Simulation summary

Calculations on Sb on Ta's site in B-Ta2O5 (C2/c) with DD-RSH-CAM yield a lowest stable charge state of -2 e.
With HSE06, we obtain for substitutional rhodium on the tungsten site in 2H-tungsten(IV) selenide (P63/mmc) (remark: a charge may not be stable) a lowest stable charge state of -2 e.
Calculations on interstitial As in HfZrO4 (P21) (an ordered alloy) with HSE06 (remark: a lower state may be missing; the guest may have taken a host atom's site; this method missed its lab check) yield a lowest stable charge state of -3 e.
Calculations on tantalum at an interstitial site in 2H-moly disulfide with r2SCAN+rVV10 with HSE06 band edges (remark: a lower state may be missing; a further charge may be stable) yield a lowest stable charge state of 0.00 e.
With DD-RSH-CAM, we obtain for Ge on S's site in wurtzite CdS (P63mc) (remark: a further charge may be stable; a charge may not be stable) a lowest stable charge state of -2 e.
With DD-RSH-CAM, we obtain for substitutional silver on the yttrium site in cubic yttrium sesquioxide (Ia-3) (substitutional site 8a, coordination number 6 with O ligands, mean bond length at the site 2.28 Å) (remark: a charge may not be stable; the carriers may be the host's own) a lowest stable charge state of -4 e.
With DD-RSH-CAM, we obtain for substitutional hafnium on the molybdenum site in 2H-molybdenum(IV) selenide (P63/mmc) a lowest stable charge state of -2 e.
With r2SCAN with HSE06 band edges, we obtain for substitutional ruthenium on the gallium site in zincblende gallium monophosphide (F-43m) (remark: a charge may not be stable) a lowest stable charge state of -2 e.
Calculations on substitutional germanium on the tellurium site in 2H-molybdenum(IV) telluride with r2SCAN+rVV10 with HSE06 band edges (remark: a lower state may be missing) yield a lowest stable charge state of -1 e.
With DD-RSH-CAM, we obtain for F on C's site in C (Fd-3m) (remark: a charge may not be stable; a further charge may be stable) a lowest stable charge state of -1 e.
With r2SCAN with HSE06 band edges, we obtain for substitutional rhodium on the magnesium site in periclase (magnesium monoxide) a lowest stable charge state of -1 e.
With r2SCAN+rVV10 with HSE06 band edges, we obtain for interstitial Ru in gamma-InSe (R3m) (remark: a lower state may be missing; a charge may not be stable) a lowest stable charge state of -1 e.
With HSE06, we obtain for substitutional ruthenium on the yttrium site in YAl3N4 (Cm) (chemically ordered alloy) (remark: a charge may not be stable) a lowest stable charge state of -2 e.
With DD-RSH-CAM, we obtain for substitutional barium on the germanium site in zincblende Ge0.5Si0.5 (F-43m) (remark: a further charge may be stable; a charge may not be stable) a lowest stable charge state of -2 e.
With HSE06, we obtain for substitutional silicon on the antimony site in antimonselite (diantimony triselenide) (4c Wyckoff site, 5 Se neighbors, mean distance 2.84 Å) (remark: not checked against measurements) a lowest stable charge state of -1 e.
Calculations on substitutional rhenium on the gallium site in zincblende gallium monoarsenide (F-43m) with DD-RSH-CAM (remark: a charge may not be stable) yield a lowest stable charge state of -1 e.
With DD-RSH-CAM, we obtain for ruthenium at an interstitial site in cubic boron monoarsenide (remark: a lower state may be missing; a charge may not be stable; this method missed its lab check) a lowest stable charge state of -1 e.
With DD-RSH-CAM, we obtain for F on P's site in zinc-blende InP (F-43m) a lowest stable charge state of 0.00 e.
With HSE06, we obtain for substitutional gallium on the silicon site in sinoite (disilicon dinitride oxide) (remark: a further charge may be stable; a lower state may be missing; not checked against measurements) a lowest stable charge state of -3 e.
With DD-RSH-CAM, we obtain for substitutional iron on the scandium site in ordered Sc0.125Al0.875N (Cm) (chemically ordered alloy) (remark: this method missed its lab check) a lowest stable charge state of -1 e.
Calculations on aluminum at an interstitial site in diamond cubic elemental silicon (Fd-3m) with DD-RSH-CAM (remark: a further charge may be stable; a lower state may be missing; this method missed its lab check) yield a lowest stable charge state of 0.00 e.
With HSE06, we obtain for palladium at an interstitial site in α-trisilicon tetranitride (remark: a lower state may be missing; a charge may not be stable; a further charge may be stable; the carriers may be the host's own; this method missed its lab check) a lowest stable charge state of -4 e.
With DD-RSH-CAM, we obtain for interstitial F in MgAl2O4 spinel (Fd-3m) (remark: a lower state may be missing; a further charge may be stable; this method missed its lab check) a lowest stable charge state of -1 e.
With DD-RSH-CAM, we obtain for chromium at an interstitial site in cubic aluminium arsenide (remark: a lower state may be missing; a further charge may be stable; this method missed its lab check) a lowest stable charge state of 0.00 e.
With r2SCAN with HSE06 band edges, we obtain for substitutional antimony on the aluminum site in α-aluminum(III) oxide (remark: a charge may not be stable; a further charge may be stable) a lowest stable charge state of -4 e.
Calculations on substitutional zirconium on the hafnium site in o-hafnium(IV) oxide (Pca21) with r2SCAN with HSE06 band edges (remark: the carriers may be the host's own; a charge may not be stable; a further charge may be stable) yield a lowest stable charge state of -4 e.
Calculations on substitutional tungsten on the niobium site in trigonal lithium metaniobate with DD-RSH-CAM (remark: the carriers may be the host's own; a charge may not be stable) yield a lowest stable charge state of -2 e.
With HSE06, we obtain for nitrogen at an interstitial site in α-germanium(II) selenide (remark: a charge may not be stable; a lower state may be missing; this method missed its lab check) a lowest stable charge state of -3 e.
Calculations on substitutional phosphorus on the indium site in zincblende indium monoantimonide with r2SCAN+rVV10 with HSE06 band edges (remark: a further charge may be stable; this method missed its lab check) yield a lowest stable charge state of 0.00 e.
With r2SCAN with HSE06 band edges, we obtain for substitutional magnesium on the calcium site in CaF2 (calcium difluoride) (Fm-3m) (remark: a charge may not be stable; a further charge may be stable) a lowest stable charge state of -2 e.
Calculations on substitutional ruthenium on the germanium site in quartz-type germanium(IV) oxide with HSE06 (remark: a charge may not be stable) yield a lowest stable charge state of -2 e.
With DD-RSH-CAM, we obtain for nitrogen at an interstitial site in 3C-carborundum (remark: a lower state may be missing; a charge may not be stable; this method missed its lab check) a lowest stable charge state of -1 e.